First-principles data

Task: estimate the r²SCAN result for interstitial Ni (Ni<sub>i</sub>) diffusion in cubic Ta [Im-3m, cubic] (remark: this method missed its lab check).
Answer: height of the highest saddle point above the substitutional configuration of the diffusing atom 2.38 eV